Calculations on V5FeRu4 in P4/mmm with DFT-r2SCAN yield a mean Bader basin volume (V) of 9.6 Å³, a mean Bader basin volume (Fe) of 13.7 Å³ and a mean Bader basin volume (Ru) of 17.6 Å³.